First-principles data

- Ag1 Ca2 Pd3 (No. 166): r²SCAN average volume per atom 19.4 Å3/atom
- Mg4 Se6 Sn1 (No. 9): r2SCAN+rVV10 average volume per atom 26.6 Å3/atom
- Cu6 Pd1 Zn2 (No. 71): r²SCAN average volume per atom 12.3 Å3/atom
- Co1 H10 N4 O8 S2 (No. 2): r2SCAN+U+rVV10 average volume per atom 8.4 Å3/atom
- PbMgFe2O6 (R3): r2SCAN+U average volume per atom 11.1 Å3/atom
- Ca1 Mg3 Zn3 (No. 176): r²SCAN average volume per atom 20.5 Å3/atom
- Br6 Cs2 S1 (No. 225): r2SCAN+rVV10 average volume per atom 32.9 Å3/atom
- Mg5Rh6Te (Cmmm): r²SCAN average volume per atom 15.0 Å3/atom